First-principles data

According to r²SCAN, La2Pt5Si in Imm2 has a resistivity × MFP, worst axis of 68.0 ×10⁻¹⁶ Ω m².
According to r²SCAN, Cs4Cd2PbGe in Amm2 has a mean atomic volume of 44.9 A^3/atom.
According to r²SCAN, MgAuIn in F-43m has an E_f of -0.46 eV per atom.
At the r2SCAN+rVV10 level, Ba2MgPd2Al in Ibam shows an E_f of -0.52 eV per atom.
According to r²SCAN, Ta2C in Pnma has an average Bader volume of Ta of 15.1 Å^3 and an average Bader volume of C of 11.1 Å^3.
According to r2SCAN + SOC, Zn3InAlO6 in R3m has a valence-band spin splitting Δv of 0.00 meV and a spin splitting of the conduction band of 0.00 meV.
According to r²SCAN, Sr2PdAu3Al4 in P-4m2 has an optical dielectric constant (real part, 633 nm) of -9.8 and a dielectric loss factor ε″ at 633 nm wavelength of 15.
At the r²SCAN level, Li4GdBiO6 in C2 shows a zz component of the Gd electric-field-gradient tensor in its principal axis system of 11.9 ×10²¹ V/m², a gadolinium electric field gradient (EFG) asymmetry parameter of 0.26, an absolute value of eQV_zz/h at the gadolinium nucleus of 364 MHz, a highest zero-field quadrupole resonance frequency of the Gd nuclei of 184 MHz, a zz component of the Bi electric-field-gradient tensor in its principal axis system of -3.17 ×10²¹ V/m² and a bismuth electric field gradient (EFG) asymmetry parameter of 0.90.